## MgPtAl5 [P4/mmm], Zn substituting for Al (11-fold site), 1 in 20
PBEsol results
N(E) within ~0.4 eV of EF: 0.342 states/eV per atom